We ran PW91 on Ti2N2O in Cmc21, #36 (remark: doubtful) and found that its hole mass (harmonic mean over directions) is 1.827 m_e.

We ran DFT (r2SCAN) on InTlClBr in P4mm, #99 (remark: doubtful) and found that its hole mass (harmonic mean over directions) is 0.305 m_e.

We ran DFT (PBE) on Ga5InP2As4 in Pm, #6 (remark: doubtful: the gap is so narrow that the bands may be inverted) and found that its hole mass (harmonic mean over directions) is 0.052 m_e.

When In2SiGeO7 in Cm, #8 (uniaxial [001] strain of +1.6%, laterally clamped) is calculated with DFT (PBE) (remark: doubtful), the hole mass (harmonic mean over directions) is 1.846 m_e.

We ran DFT (PBEsol) on mullite-type Al4Bi2O9 (+2% biaxial strain parallel to (001)) and found that its hole mass (harmonic mean over directions) is 2.019 m_e, its energy relative to the unstrained cell is 6.222 meV/atom and its mean in-plane stress, positive in tension is 4.435 GPa.

When Sb2Se3 in Pnma, #62 (uniaxial strain ε = +2% along [010]) is calculated with PBE+D3(BJ), the hole mass (harmonic mean over directions) is 0.394 m_e, the energy relative to the unstrained cell is 2.021 meV/atom and the uniaxial stress, positive in tension is 1.231 GPa.

When SnBa2Si2O8 in P4bm, #100 is calculated with DFT (LDA) (remark: doubtful), the hole mass (harmonic mean over directions) is 5.186 m_e.

We ran DFT (r2SCAN) on PtSn3Se8 in C2/m, #12 and found that its hole mass (harmonic mean over directions) is 0.323 m_e.

We ran DFT (PBEsol) on TiZrSr2O6 in Fm-3m, #225 (+2% biaxial strain parallel to (111), zero out-of-plane strain) and found that its hole mass (harmonic mean over directions) is 1.260 m_e, its energy relative to the unstrained cell is 11.94 meV/atom and its mean in-plane stress, positive in tension is 7.448 GPa.

We ran DFT (PBEsol) on In2ZnSe4 in Aem2, #39 (remark: doubtful) and found that its hole mass (harmonic mean over directions) is 0.223 m_e.

When Na2Rb2OBr2 in I4/mmm, #139 is calculated with DFT (LDA) (remark: doubtful), the hole mass (harmonic mean over directions) is 1.064 m_e.

We ran PW91 on Sn2Si3C5 in Cm (remark: doubtful) and found that its hole mass (harmonic mean over directions) is 0.580 m_e.